First-principles data

formula  space group  method  remark  K0 [GPa]
MgCd3Pt6Si2  R3m  SevenNet-0 (machine-learned potential)  -  154
Li4Sr4As3P  Pm  PET-OMAD-S (machine-learned potential)  -  40
RbTlIn2I2Cl2  P2/m  hybrid DFT (HSE06)  -  14
La2PdZn  P21/m  PET-MAD-S 1.6 (machine-learned potential)  doubtful: it relaxed to a cell whose proportions differ from the given one's by over 8%  52